| compound | space group | functional | remark | result |
|---|---|---|---|---|
| Bi₈Ag₇CsF₃₂ (213) | I4/mmm, no. 139 | r²SCAN | perhaps lowered by a distortion | surface energy 0.37 J/m2 |
| Li₂B₅C₂N₃ | C222₁, no. 20 | r²SCAN | - | bulk modulus 128 GPa |
| Nb₂CN | I4₁/amd, no. 141 | r²SCAN | - | mean surface energy of the equilibrium shape 1.46 J/m²; flatness of the equilibrium shape 1; elongation of the equilibrium shape 1.06; sphericity of the equilibrium shape 0.84; formation energy of a 5 nm particle -0.759 eV per atom |
| In₂PdCdTe₄ (102) | I-42m, no. 121 | r²SCAN | - | ionization energy 4.87 eV |
| Cs3Li2CuTe3 | Cmme | r²SCAN+rVV10 | - | density 4.48 g/cm³; energy above competing phases 59 meV/atom; cohesive energy 2.95 eV/atom |
| Ga₂SiO₄ (110) | Pna2₁, no. 33 | r²SCAN | - | ionization energy 6.00 eV |
| NiNb (10-14) | R-3m, no. 166 | r²SCAN | - | surface energy 2.61 J/m2 |
| LiSi₂N₃ | Pbcn, no. 60 | r²SCAN | - | bulk modulus 174 GPa |
| MnFeVSb₂P₆O₂₄ | R3, no. 146 | r²SCAN+U | the magnetic order is undecided | largest atomic moment 4.41 μB; magnetisation 0.05 T; lead of parallel spins over the best other order -3 meV per magnetic atom |
| Hf₂InGeTe₂ | P-4m2, no. 115 | r²SCAN+rVV10 | - | share of the equilibrium shape on {0001} 49 % |
| Ti₁₅AuCa₁₆O₄₈ | P1, no. 1 | r²SCANh | - | density 4.26 g/cm³; energy above competing phases 54 meV/atom |
| Pa2UTa3C6 | P63/mcm | r²SCAN | - | net moment 0.10 μB/atom |
| Ga₁₆PtNi₇S₃₂ | C2/m, no. 12 | r²SCAN+rVV10 | - | largest atomic moment 1.41 μB; magnetisation 0.00 T; lead of parallel spins over the best other order -16 meV per magnetic atom |
| Zn₁₅Li₁₇N₁₆ (201) | Cmm2, no. 35 | r²SCAN | - | surface energy 1.10 J/m2 |
| BeZn₂CdTe₄ | P-42m, no. 111 | G0W0 with spin-orbit coupling | - | calculated band gap 2.45 eV |
| NiY₂B₁₀ | Pbam, no. 55 | r²SCAN | - | density 4.52 g/cm³; energy above competing phases -25 meV/atom; cohesive energy 6.33 eV/atom; states at Fermi level 0.16 per eV per atom |
| W₈TaGaSe₃S₁₅ | P-3m1, no. 164 | r²SCAN | - | energy of formation -0.85 eV/atom |
| Ac4Co3MoO12 | P21/c | r²SCAN+U | - | largest atomic moment 2.57 μB; magnetisation 0.00 T; lead of parallel spins over the best other order -53 meV per magnetic atom |
| Ag2S | Fd-3m | r²SCAN | - | net moment 0.00 μB/atom |
| Hf₇Sr₁₆PoO₃₂ | P2/m, no. 10 | r²SCAN | - | volume 15.5 Å³/atom |
| VZnO₃F | Pca2₁, no. 29 | G0W0 from r²SCAN | - | calculated band gap by G0W0 3.65 eV |
| Al₂Ta₃Ti₅B₈C₂ | P6₃/mmc, no. 194 | r²SCAN | - | density 7.28 g/cm³; energy above competing phases 40 meV/atom; cohesive energy 6.87 eV/atom; states at Fermi level 0.17 per eV per atom |
| Ba2Sr4Al3Sb3O18 | P-3m1 | r²SCAN | - | volume 12.1 Å³/atom |
| In₄AuCs | P4/nmm, no. 129 | r²SCAN+rVV10 | - | shear modulus 11 GPa; Young's modulus 28 GPa |